Calculated properties

When the point defect Mn_V in VW2 [I4/mmm, no. 139] (1-in-9 replacement) is calculated with DFT (r2SCAN), the energy of substitution is 0.85 eV.
When the point defect Pb_V in A15 NiV3 (1-in-24 replacement) is calculated with N12 (remark: doubtful: it includes the strain energy of another functional's geometry), the energy of substitution is 1.59 eV.
When the point defect Al_Zn in Cd2S3Zn [P6_3mc, no. 186] (1-in-6 replacement) is calculated with MACE-MPA-0 (machine-learned potential), the energy of substitution is -0.18 eV.
We ran DFT (r2SCAN) on the point defect Au_Hg (site 1 of 2) in ordered Cd0.25Hg0.75Te [Amm2, no. 38] (1-in-12 replacement) and found that its energy of substitution is 0.77 eV.
When the point defect Ag_Ru in Al5Rh4Ru [P4/mmm, no. 123] (1-in-4 replacement) is calculated with optB86b-vdW (remark: doubtful: it includes the strain energy of another functional's geometry), the energy of substitution is 1.38 eV.
We ran vdW-DF3-opt1 on the point defect Y_Ag in chalcopyrite silver indium disulfide [I-42d, no. 122] (1-in-8 replacement) (remark: doubtful: it includes the strain energy of another functional's geometry) and found that its energy of substitution is -1.85 eV.
We ran hybrid DFT (HSE06) on the point defect S_P in PRhTa [Pnma, no. 62] (1-in-8 replacement) and found that its energy of substitution is 1.56 eV.
We ran DFT-PBEsol on the point defect Mg_W in tetragonal calcium wolframate (1-in-8 replacement) and found that its energy of substitution is 9.71 eV.
We ran PET-OMat-S (machine-learned potential) on Mg substituting for Ag in Y5Rh2Ag [Fmmm] (1 in 4) and found that its energy of substitution is 0.81 eV.
When the point defect Li_Al (next to 1 C and 3 N) in Al8C3N4 [R-3m, no. 166] (1-in-24 replacement) is calculated with DFT (r2SCAN), the energy of substitution is 3.15 eV.
We ran DFT-PBEsol on the point defect Mg_In in Au2CoInPd [P3m1, no. 156] (1-in-6 replacement) and found that its energy of substitution is -0.41 eV.
When Pb substituting for Na in Fr2NaAlCl6 [Fm-3m] (1 in 4) is calculated with DFT (r2SCAN), the energy of substitution is 4.16 eV.